Simulation summary

DFT-PBE gives ZrOS in P2$_1$3 a formation energy per atom of -2.51 eV per atom. DFT-PBE gives tetragonal BaO$_2$ a formation energy per atom of -1.88 eV per atom. In experiments on it, the formation enthalpy is -630 kJ/mol (tetragonal, 298 K).